Computed values

tetragonal MnV2O4 [No. 141], (001) facet by DFT-r2SCAN (remark: may be polar) → surface energy σ 1.45 J/m^2
tetragonal KNaO [No. 129], (001) facet by DFT-r2SCAN → surface energy σ 0.36 J/m^2